First-principles data

formula & space group & case & functional & remark & result \\
\hline
CaZn$_7$O$_8$ & P3m1, #156 & - & hybrid DFT (HSE06) & - & theoretical widest DOS gap near the Fermi level E$_F$ 2.633 eV; theoretical energy gap between occupied and unoccupied states 2.633 eV \\
(110) Cs$_2$RbAsF$_6$ surface & Fm$\bar{3}$m, #225 & d$_{slab}$ = 10.0 Å & r2SCAN+rVV10 & - & electron affinity χ 1.2 eV \\
PtCoNi$_6$ & Pmm2, #25 & - & revTPSS & - & magnetization M 0.8 μ_B/atom \\
Pb$_7$SSe$_2$Te$_4$ & P1, #1 & neutral sulfur antisite on the lead site (site 1 of 7), relative to the pure elements, supercell of 28 atoms & MACE-MPA-0 (machine-learned potential) & - & ΔE$_f$ 1.8 eV \\
(001) Fe$_3$Co$_2$Ni$_7$ surface & C2, #5 & d$_{slab}$ = 12.1 Å & DFT (PBEsol) & - & surface energy per unit area 2.5 J/m2 \\
K$_2$PdF$_3$Cl & Amm2, #38 & - & CAM-B3LYP & - & theoretical widest DOS gap near the Fermi level E$_F$ 6.650 eV; theoretical energy gap between occupied and unoccupied states 6.650 eV \\
rhombohedral Al4C3 & R-3m & Cu substituting for Al (site 2 of 2), 1 in 16 & PET-OMat-S (machine-learned potential) & - & ΔE$_{sub}$ 2.8 eV \\
CrCoNiPt & Pmmm, #47 & - & DFT (r2SCAN) & doubtful & alloy formation enthalpy from the P4/mmm parent compounds CrCoPt$_2$ and CrCoNi$_2$ -8.034 meV atom⁻¹ \\
Zr2PdSi2 & Immm & (100) surface, 3.8 Å film & DFT (r2SCAN) & - & electronic density of states near the Fermi level (within about 0.2 eV) 0.914 states/eV per atom \\
CaScTaIr2 & - & (100) film, about 9 Å thick, with Cu for the outermost Ir & hybrid DFT (HSE06) & - & theoretical band gap E$_g$ 0.0 eV \\
Ti$_4$AuSbN$_2$ & P$\bar{6}$m2, #187 & neutral nitrogen vacancy, calculated in a cell of 32 atoms & DFT (PBEsol) & - & electronic density of states near the Fermi level (within about 0.4 eV) 0.713 states/eV per atom \\
Y$_3$InO & P6$_3$/mmc, #194 & substitutional lanthanum impurity at the yttrium site, 8.33% La-doped & DFT (PBEsol) & - & electronic density of states near the Fermi level (within about 0.4 eV) 0.820 states/eV per atom \\